Calculations on monoclinic V5Se2S2 (No. 12) (under biaxial strain of +1.2% in the (001) plane) with r2SCAN yield a density of electronic states g(E) within roughly 0.2 eV on either side of the Fermi level of 0.662 states/eV per atom, an energy difference ΔE with respect to the unstrained lattice of 3.303 meV/atom and a mean in-plane stress σ∥ (positive = tensile) of 2.829 GPa. With TASK, we obtain for tetragonal V5Se2 (No. 139) (under +4.5% shear between [100] and [001]) a density of electronic states g(E) within roughly 0.2 eV on either side of the Fermi level of 0.722 states/eV per atom. With BLYP, we obtain for V3Ir2 (P4/mmm) a density of electronic states g(E) within roughly 0.2 eV on either side of the Fermi level of 1.111 states/eV per atom. Calculations on cubic Mn3Se4 (No. 227) with PET-OMat-S (machine-learned potential) yield a mean atomic volume of 22 A^3/atom. With PET-OMat-S (machine-learned potential), we obtain for Fe2PdAlC (P4/mmm) a ΔEf of -0.1 eV atom⁻¹. With r2SCAN+D3(BJ), we obtain for monoclinic HfSeTe (No. 11) a mean atomic volume of 28 A^3/atom. Calculations on cubic BaCsP (No. 216) with LDA yield a mean atomic volume of 38 A^3/atom. Calculations on trigonal TiZr2Se3Te3 (No. 156) (under an applied pressure of 1.5 GPa) with rev-vdW-DF2 yield a mean atomic volume of 25 A^3/atom. Calculations on rhombohedral Pb2CGe (No. 160) (uniaxial strain ∥ [0001]: -0.75%) with PBEsol yield a density of electronic states g(E) within roughly 0.2 eV on either side of the Fermi level of 0.255 states/eV per atom, a Fermi velocity averaged over the Fermi surface of 5.595 10⁵ m/s, an energy difference ΔE with respect to the unstrained lattice of 0.268 meV/atom and an axial stress under uniaxial loading (tensile positive) of -0.568 GPa. With r2SCAN+D3(BJ), we obtain for monoclinic C5H10N2O6 (No. 4) (under an applied pressure of 4 GPa) a min. optical phonon freq. at Γ (imag. as negative) of 74.20 cm^-1. With PBEsol, we obtain for trigonal GaAl6ScN8 (No. 156) ([0001] axis strained by +3.6%, remaining dimensions unchanged) a median optical transition energy of 7.479 eV, an energy difference ΔE with respect to the unstrained lattice of 14.49 meV/atom and an axial stress under uniaxial loading (tensile positive) of 11.80 GPa. With PBEsol+D3(BJ), we obtain for orthorhombic CBrN (No. 59) (under biaxial strain of +1.6% in the (010) plane) a calculated band gap of 5.5 eV. With PBEsol, we obtain for tetragonal PbCr7 (No. 139) (remark: doubtful; without LO-TO splitting) a maximum zone-center phonon frequency (no LO-TO splitting) of 306 cm^-1. Calculations on hexagonal Pd3V (No. 194) (+1.5% biaxial strain parallel to (0001), zero out-of-plane strain) with r2SCAN yield a density of electronic states g(E) within roughly 0.2 eV on either side of the Fermi level of 0.775 states/eV per atom, a spin polarization ratio near the Fermi energy of 60.62 % and a largest atomic spin magnetic moment of 1.729 μB. Calculations on hexagonal W3TaSe6Te2 (No. 187) with LDA yield a calculated band gap of 0.0 eV. With r2SCAN, we obtain for orthorhombic BiLa2Te (No. 67) (under biaxial strain of +0.75% in the (001) plane) a mean atomic volume of 36 A^3/atom. Calculations on tetragonal Li4Rb3KTe4 (No. 107) (under biaxial strain of -0.5% in the (001) plane) with HISS yield a calculated band gap of 3.4 eV. With WC, we obtain for CaCrRh2 (P4/mmm) (at 12 GPa) a density of electronic states g(E) within roughly 0.2 eV on either side of the Fermi level of 0.770 states/eV per atom, a Fermi velocity averaged over the Fermi surface of 3.348 10⁵ m/s, a spin polarization ratio near the Fermi energy of 21.25 % and a largest atomic spin magnetic moment of 1.592 μB. With PBEsol, we obtain for rhombohedral MoNb2TiO6 (No. 146) (constrained to the TiV2MoO6 lattice) an optical reflectivity at a wavelength of 589 nm of 46.01 %, a RI at 589 nm of 3.009, an imaginary refractive index (589 nm) of 2.494, a RI at 193 nm of 2.000 and an imaginary refractive index (193 nm) of 0.994. With mBEEF, we obtain for cubic HgEu (No. 221) (starting from the CsCl-type structure) (remark: doubtful: it includes the strain energy of another functional's geometry) a ΔEf of -0.6 eV atom⁻¹. Calculations on Sr4PBiSe (I4mm) with r2SCAN yield a mean atomic volume of 38 A^3/atom. Calculations on PdAu6Sn (I4/mmm) with OFR2 yield a mean atomic volume of 17 A^3/atom. With r2SCAN+rVV10, we obtain for tetragonal NiPt2CoW2 (No. 99) (constrained to the Fe2CoPt2Ni lattice) a density of electronic states g(E) within roughly 0.2 eV on either side of the Fermi level of 0.644 states/eV per atom, a spin polarization ratio near the Fermi energy of -13.35 % and a largest atomic spin magnetic moment of 1.941 μB. With PET-OMat-S (machine-learned potential), we obtain for tetragonal Co5Ti3 (No. 123) a B0 of 157 GPa. With r2SCAN, we obtain for Nb4Mn4Ni4Tl3Ga (P-43m) (on the lattice of Nb4Mn4Ni4Al3Ga) a B0 of 288 GPa. Calculations on LiZrPdTl (P-43m) with PBEsol yield a ΔEf of -0.4 eV atom⁻¹. Calculations on triclinic SnZnCu2S2Se2 (No. 1) (P1 chemical order, 50% hetero-pairs) with vdW-DF-cx (remark: doubtful: it includes the strain energy of another functional's geometry) yield a relative energy E_rel (reference: C2 ordering) of 3.844 meV/atom. Calculations on monoclinic TlTeS (No. 14) with LDA (remark: doubtful: it includes the strain energy of another functional's geometry) yield a ΔEf of -0.1 eV atom⁻¹. With r2SCAN+rVV10, we obtain for O1-NiO2 (uniaxial strain ∥ [1-100]: -0.8%) a calculated Eg (direct) of 1.349 eV. Calculations on rhombohedral Zn5Cd2S7 (No. 160) with PET-OMat-S (machine-learned potential) (remark: without LO-TO splitting) yield a maximum zone-center phonon frequency (no LO-TO splitting) of 328 cm^-1. With MEAM (force field), we obtain for CoNi2 (C2/m) (-1% uniaxial strain along [010]) an energy difference ΔE with respect to the unstrained lattice of 0.571 meV/atom and an axial stress under uniaxial loading (tensile positive) of -1.652 GPa. Calculations on rhombohedral GdKSSe (No. 160) with r2SCAN yield a ΔEf of -2.1 eV atom⁻¹.